B1WC predicts that RbNaSe [P4/nmm, No. 129] has a computed band gap of 2.93 eV.

DFT-PBEsol gives MgCaO2 [Pmmn, No. 59] a bulk modulus of 132 GPa.

DFT-r2SCAN predicts that ZnAlAsS [R3m] (+2% biaxial strain in the (10-10) plane) has a lattice constant c of 19.45 Å, a density of 3.790 g/cm³, a mean distance to the nearest neighbour of 2.376 Å, a shortest distance from Al to its first shell of neighbours of 2.333 Å, a longest distance from Al to its first shell of neighbours of 2.434 Å and a strain normal to the (10-10) plane of -1.335 %.

DFT-r2SCAN gives Ti4MoWAl6 [C2/m, No. 12] an energy of formation of -0.36 eV/atom.

DFT-PBEsol gives La3Sb2Te [P-3m1] (on the lattice of Y3Sb2Te) a resistivity from phonons at 300 K (in the basal plane) of 19.34 μΩ cm, a resistivity from phonons at 300 K (along c) of 18.89 μΩ cm, an electron-phonon coupling constant λ of 0.209 and an electrons' mean free path at 300 K of 12.52 nm.

GW (G0W0 from r2SCAN) gives Ca3N2 (tricalcium dinitride) [P-3m1, No. 164] (+1.2% biaxial strain in the (10-10) plane) a computed smallest direct gap of 2.851 eV. Experimentally, unstrained Ca3N2 (α, anti-bixbyite, Ia-3) has a band gap of 1.55 eV.

r2SCAN+D3(BJ) gives CdHg5S2Se4 [P1, No. 1] (+0.5% biaxial strain in the (001) plane) a volume of 27.9 Å³/atom.

DFT-PBEsol gives Ta2WMoP4 [Pmm2, No. 25] a bulk modulus of 230 GPa.

PBEsol+SOC predicts that MnFeAgAl3 [I4/mmm] has a density of states within about 0.4 eV of the Fermi level of 0.717 states/eV per atom, a largest spin moment on one atom of 1.870 μB and a largest orbital moment on one atom, in size of 0.034 μB.

DFT-HSE06 gives TaSn2 [I4/mcm] a computed band gap of 0.00 eV.

optB88-vdW+U+SOC predicts that Co2P2O7 (cobalt(II) pyrophosphate) [C2/m, No. 12] has a net moment of 0.54 μB/atom.

DFT-HSE06 gives Sn7C [Cm, No. 8] a volume of 29.4 Å³/atom.